{"compound": "CO on Al/Rh-terminated RhAl(110) at an initial Al adatom coverage of 11.9 × 10¹⁴ cm⁻²", "system": "1.01 nm² cell", "method": "rev-vdW-DF2", "remark": "the surface itself rearranges", "minimum adsorbate–surface C–Al distance [Å]": 2.01, "minimum adsorbate–surface C–Rh distance [Å]": 2.34, "minimum adsorbate–surface O–Al distance [Å]": 1.89, "d_C–O of the adsorbed species [Å]": 1.47}
{"compound": "CH2OH at Al-terminated ZrAl3(110) (D0₂₃ phase)", "method": "rev-vdW-DF2", "minimum adsorbate–surface C–Al distance [Å]": 2.05, "minimum adsorbate–surface O–Al distance [Å]": 1.93, "d_C–H of the adsorbed species [Å]": 1.10, "d_C–O of the adsorbed species [Å]": 1.50, "d_O–H of the adsorbed species [Å]": 0.98}
{"compound": "CH3C(C)NC(CH2)NC(CH2)CH2 adsorbed on η2-CuAl(001) terminated by Al and Cu (axes b < c < a)", "method": "rev-vdW-DF2", "minimum adsorbate–surface C–Al distance [Å]": 1.91, "minimum adsorbate–surface C–Cu distance [Å]": 2.15, "minimum adsorbate–surface N–Al distance [Å]": 1.96, "longest intra-adsorbate C-C bond length [Å]": 1.50, "longest carbon-nitrogen bond length in the adsorbate [Å]": 1.41}
{"compound": "GaMe3 adsorbed on bare α-Al2O3(1-102)", "system": "coverage 0.82 per nm², intact", "method": "r²SCAN+rVV10", "shortest C-Al bond length between adsorbate and surface [Å]": 2.19, "shortest Ga-O bond length between adsorbate and surface [Å]": 1.95, "largest Ga-C bond length change upon adsorption [Å]": 0.159}
{"compound": "CH3CNCH(CH2)CH2/NiAl(100) (Al-terminated)", "method": "rev-vdW-DF2", "minimum adsorbate–surface C–Al distance [Å]": 2.06, "minimum adsorbate–surface N–Al distance [Å]": 1.91, "longest intra-adsorbate C-C bond length [Å]": 1.55, "longest carbon-nitrogen bond length in the adsorbate [Å]": 1.49}